First-principles data

α-cristobalite SiO2(101) with 4.9 Q³ silanols/nm², Mn atom (in C7H9Mn; bonded to 5 C, and to 2 O of the surface) of the adsorbed product of the step O-H* + Mn(EtCp)2 → O-Mn(EtCp)* + EtCpH, surface concentration Γ = 0.61 nm⁻²
functional: r²SCAN ΔSCF on r²SCAN+rVV10 geometries
remark: its lab check passed, but had no case like this; its calibration, in a metal, may not carry over; the product may have lower forms; less sure, as electrons probably drifted into a level that the hole pulls down; about the mean of a spin-split line; less sure for a transition metal in a compound
core-level Mn 2p3/2 binding energy (from the vacuum level of the adsorbate-free surface, calibrated to one measured line): 646.08 eV

interstitial carbon in the Σ5 (310)[001] symmetrical tilt grain boundary of face-centred cubic Cu, one C atom per 0.20 nm² of GB area, tension normal to the GB at 0 K, lateral lattice parameters fixed, 40-site bicrystal, minimum width 3.6 Å, GB spacing 12 Å
functional: RPBE
remark: not checked against measurements; too small to tell from the scatter between runs
change in the ideal tensile strength from the clean boundary's: -8.2 %

amorphous GaZnO_x (Ga/Zn = 1/1), Ga atom (neighbours O at 1.86, 1.89, 2.02 and 2.21 Å; H at 1.59 Å; nearest metal Ga at 2.84 Å; 1.59 Å from the defect) at an O vacancy holding two H (charge 0; as two H on metals; the missing O was bonded to 2 Ga and 1 Zn; nearest metals Ga at 1.8 Å, Ga at 2.1 Å, Zn at 2.1 Å, Ga at 3.5 Å and Zn at 3.7 Å)
functional: r²SCAN ΔSCF
remark: not checked against measurements; a learned potential made the glass
core-level Ga 2p binding-energy shift (relative to its element's mean in the defect-free film): 0.28 eV

sinoite (disilicon dinitride oxide), substitutional Co on the Si site, charge -1, spin 2, about C1 symmetry, nucleus: N with 2 Si at 1.68 Å and 1 Co at 1.88 Å, 1.88 Å from the atom with the most spin
functional: HSE06
isotropic ¹⁴N hyperfine coupling a: 7.52 MHz
axial ¹⁴N hyperfine coupling b (A∥ = a + 2b): -1.47 MHz
quadrupole coupling eQVzz/h of ¹⁴N: -0.93 MHz
field-gradient asymmetry η: 0.61
net spin on the atom (in its Voronoi cell): 0.199 electrons
net s spin on the atom (in its PAW sphere): 0.012 electrons

Al_Ta in the TaN(001)/a-SiO2/TaN(001) stack with 4.0 excess O per nm², site coordinated to 5 N and 1 O, 2.1 Å from the electrode's surface plane at interface 1, 8.0×10¹³ cm⁻²
functional: LAK
remark: one site in one model; the defect moves or rebonds away from this site; includes another atom's leaving its site; not checked against measurements
formation energy at the electrode's Fermi level (against fcc Al and bcc Ta): -1.55 eV

Ni at the coincidence interface of Ir(111) with Al-terminated α-Al2O3(0001), one solute atom per 0.77 nm², matched at 3:1 surface cells, rotated by 30°, Al2O3 strained by -1.1% and -1.1%
functional: r2SCAN
remark: not checked against measurements; an idealized interface, with no sites tried inside the Al2O3; the cell's two interfaces act on each other across the thin layer
free-surface segregation energy from a substitutional site in bulk Ir (negative if bound) (solute on the Ir fracture surface): -0.26 eV

amorphous In-Ga oxide (In:Ga = 1:5), O atom (neighbours Ga at 1.83 Å (which has 4 O), Ga at 1.89 Å (4 O), In at 2.18 Å (4 O); 3.29 Å from the defect) at interstitial H (charge -1; as H on metal; nearest metals In at 1.8 Å, Ga at 2.5 Å, Ga at 2.7 Å, Ga at 2.9 Å and Ga at 3.0 Å)
functional: r2SCAN
remark: not checked against measurements; a learned potential made the glass; usually not the lowest form at this charge; without the cell's charged background, about 0.2 eV higher per unit of positive charge; with the core hole its sign may differ
initial-state O 1s binding-energy shift (relative to its element's mean in the defect-free film): -0.19 eV
initial-state O 1s binding-energy shift (relative to the same atom without the defect): 1.11 eV

zinc(II) oxide, substitutional Li on the Zn site next to substitutional Li on the Zn site, most stable geometry for each charge state
functional: DD-r²SCAN
remark: the pair may not be bound; not checked against measurements
relaxation volume (charge -2, Fermi level at the valence band top): -6.1 Å³
relaxation volume (charge -2, Fermi level at the conduction band bottom): -11.0 Å³
slope of the formation energy with tensile biaxial strain in the (001) plane (charge -2, Fermi level at the valence band top): 66 meV/%
slope of the formation energy with tensile strain under uniaxial stress along [100] (charge -2, Fermi level at the valence band top, minimum over orientations): 16 meV/%
slope of the formation energy with tensile strain under uniaxial stress along [100] (charge -2, Fermi level at the valence band top, maximum over orientations): 19 meV/%

Sn atom occupying an Ti site in amorphous Ti38B25N37, site-averaged
functional: RPBE on r²SCAN geometries
remark: not checked against measurements; a learned potential made the glass
substitution energy (against bulk Sn and bulk Ti): 4.46 eV

HfF4(100) + 1 HfF4 unit, reaction Hf(HCOO)3* + F* → HfF(HCOO)3(g) at the added Hf atom (originally bonded to 6 F), surface area of 1.52 nm² per cell
functional: r²SCAN+rVV10
remark: not checked against measurements
desorption energy of the etch product: 3.78 eV

amorphous Ga-Zn oxide (Ga:Zn = 1:5), Zn atom (bonded to 4 O; 2.82 Å from the defect) at an O vacancy (charge 0; the missing O was bonded to 1 Ga and 3 Zn; nearest metals Ga at 1.5 Å, Zn at 1.6 Å, Zn at 2.7 Å, Zn at 2.8 Å and Zn at 3.1 Å)
functional: r2SCAN
remark: not checked against measurements; a learned potential made the glass; with the core hole its sign may differ
initial-state Zn 1s binding-energy shift (relative to its element's mean in the defect-free film): 0.66 eV
initial-state Zn 1s binding-energy shift (relative to the same atom without the defect): 0.05 eV

the gas-phase ion-pair formation e⁻ + ZrCl3(NiPr2) → ZrCl3⁻ + NiPr2⁺ (rearranged) + e⁻
functional: ωB97M-V//ωB97X-D3(BJ)
remark: not checked against measurements; a ground state's spin is unsure
thermochemical threshold energy at 0 K: 7.12 eV

aqueous reaction of HF2⁻ and NH4⁺ with Si(NH2)(OH)2-N(SiH3)2 (a model cluster for Si3N4) that breaks the Si–N bond, microsolvated by 3 additional H2O, c(preassociated etchant) = 1 mol/L, associative path
functional: ωB97M-V/C-PCM//B3LYP-D4
remark: this method missed its lab check
Gibbs energy of the third intermediate relative to the separated reactants (adduct, 25 °C): -13.1 kJ/mol
Gibbs energy of the fourth transition state relative to the separated reactants (Si-N breaks, 25 °C): 5.3 kJ/mol
Gibbs energy of the product complex relative to the separated reactants (25 °C): -43.6 kJ/mol

Rh(acac)3* → Rh(acac)2* + acac* on acac-modified Rh(111) (acac coverage 1.3 nm⁻²), 1.57 nm² cell, acac: acetylacetonate
functional: RPBE//rev-vdW-DF2
remark: DFT didn't follow the whole path; further bonds break past the saddle; the reactant is unbound in this method, so this means little
activation barrier from the adsorbed reactant: 1.45 eV

Ru(0001), with a quarter layer of O in hcp hollows (2×2), surface Ru atom (bonded to H and 9 Ru; 1.2 Å below the adsorbate-free surface's top heavy atom; one of 2 alike) beside intact adsorbed Hf(MeCp)2Me(OMe), coverage 0.57 per nm²
functional: r²SCAN+rVV10
remark: at best metastable, as a reacted form is lower
bond length Ru-H: 2.04 Å
shortest bond length Ru-Ru: 2.56 Å
longest bond length Ru-Ru: 2.73 Å

CCCH2CH2C(O)O(a) → CCCH2CHC(O)O(a) + H(a) on the Ir(100) facet
functional: r²SCAN+rVV10//rev-vdW-DF2
remark: the same calculation in rev-vdW-DF2 missed its lab check
activation barrier from the adsorbed reactant: 0.88 eV

gas-phase reaction Hf(MeCp)2(CH3)2 + cyclo[NHSiH2NHSiH2] → Hf(NHSiH2NHSiH2(cyclo[C(CH3)CHCHCHCH]))(MeCp)(CH3)2, second reactant: a molecular model of a silazane ring of two Si; surface modeled: silicon nitride
functional: transition-state theory with Eckart tunneling on ωB97M-V//ωB97X-D3(BJ)
remark: not checked against measurements; a structure keeps a stray imaginary mode; a lower saddle may exist
log10 of the reaction probability per collision (100 °C, high-pressure limit): -25.1
log10 of the reaction probability per collision (200 °C, high-pressure limit): -21.3
log10 of the reaction probability per collision (300 °C, high-pressure limit): -18.8
log10 of the reaction probability per collision (400 °C, high-pressure limit): -17.0

one Ta atom replacing an Si atom in the topmost plane of the C54-TiSi2(131) surface terminated by both Si and Ti, lattice parameters a < b < c
functional: r²SCAN+rVV10 on rescaled rev-vdW-DF2 geometries
remark: the same calculation in rev-vdW-DF2 missed its lab check on pure metals
substitution energy (Ta taken from solid Ta, Si returned to solid Si): 1.82 eV
segregation energy (from the like site 4.6 Å deep, negative if this site is favored): 0.24 eV

diamond cubic Si (space group Fd-3m), Pt on Si's site next to interstitial F, net spin 0 μB at charge +1 and 1 μB at charge 0, in a metastable form at charge 0
functional: r2SCAN
remark: it has rearranged away from the named sites
mass-weighted displacement ΔQ between the charge states (+1/0): 1.59 amu^½ Å
largest displacement of an atom between the charge states (+1/0): 0.09 Å

Si0.5Ge0.5(100)-(2×1), with one Cl on each dimer atom, C atom (in C4H10Ga; bonded to 2 H, C and Ga; one of 2 alike) of reacted GaEt3 (split into C4H10ClGa (with Cl from the slab, on Cl) and C2H5 (on Ge)), coverage 0.82 per nm²
functional: r²SCAN+rVV10
remark: one random arrangement of the alloy; other products may be lower
bond length C-H: 1.09 Å
bond length C-C: 1.53 Å
bond length C-Ga: 1.96 Å
height above the adsorbate-free surface's top heavy atom: 1.8 Å

amorphous InGaO_x (In/Ga = 1/1), mean spectrum of 64 random O atoms, defects: none, broadening: 1 eV, energy calibration: ZnO peak (expt.)
functional: LAK with a full core hole on r²SCAN geometries
remark: not checked against measurements; a learned potential made the glass
peak cross-section of the O K-edge absorption (1st of 2 peaks): 0.90 Mb
peak cross-section of the O K-edge absorption (2nd of 2 peaks): 0.75 Mb

reaction RuCl4* + Si* → RuCl3* + SiCl* on Ru/Si-terminated CsCl-type RuSi(110) precovered with 14.4 Si per nm², in-plane cell area 0.97 nm²
functional: harmonic transition-state theory on RPBE//rev-vdW-DF2
remark: the surface itself rearranges; an adsorbed state may be short-lived; only an estimate, as no saddle converged
log10 of the forward rate constant in s⁻¹ (200 °C, per site at unit coverages): -9.4
log10 of the forward rate constant in s⁻¹ (300 °C, per site at unit coverages): -5.2
log10 of the forward rate constant in s⁻¹ (400 °C, per site at unit coverages): -2.3

interstitial H in amorphous In-Mg-O with an In/Mg atomic ratio of 5/1, E_F at CBM, ½H2 as reference state, 145-atom structure no. 3
functional: HSE06
remark: a learned potential made the glass; not checked against measurements
formation energy at the most stable site (charge +1): -1.46 eV
formation energy at the most stable site (charge -1, counting only the hydride at -1): 1.26 eV

HZO (space group Pc), substitutional S on the O site, on the O sublattice with 2 Hf and 1 Zr neighbours, average bond length 2.11 Å, total magnetization 1 μB for q = +3 and 0 μB for q = +2, in a metastable structure at q = +3
functional: HISS
remark: one charge is never the lowest (negative U); the host also self-traps holes; such barriers missed their lab check, and real ones can be far lower
classical capture barrier from the configuration-coordinate curves (hole capture at charge +2): 0.01 eV
Marcus capture barrier (hole capture at charge +2): 0.03 eV